Computed values

Q: What does PET-OMAD-S (machine-learned potential) give for monoclinic CdZn₅SSe₅ in Cm?
A: The E_form is -0.66 eV per atom.

Q: What does GLLB-SC give for C6N4 in P21/c?
A: The computed minimum direct energy gap is 3.316 eV.

Task: estimate the MN12-SX result for rhombohedral Sr₂BiNbO₆ in R-3.
Answer: computed minimum direct energy gap 3.301 eV

Q: What does GGA-PBEsol give for tetragonal Ti₃RhZn₂ in P4mm?
A: The density of states N(E) averaged over approximately EF ± 0.2 eV is 0.693 states/eV per atom, the Hill-averaged shear modulus GH is 55.84 GPa, the Young's modulus (Voigt–Reuss–Hill average) is 148.2 GPa, the elastic stiffness constant C11 is 176.2 GPa, the elastic stiffness constant C12 is 135.4 GPa and the elastic stiffness constant C13 is 125.5 GPa.